With DFT (PBEsol), we obtain for the band of the antisymmetric N-C stretch of CH3 bonded to N (mixed with the rock of CH3 bonded to N; one mode per cell) at the reacting site after the step SiMe3(NMe2) → SiMe3* + NMe2* on clean (1̄11) surface of HfO₂ in the monoclinic phase (computational cell 1.3 nm² in area) (remark: the product may have lower forms) a mean length of the bonds involved in the stretch of 1.469 Å.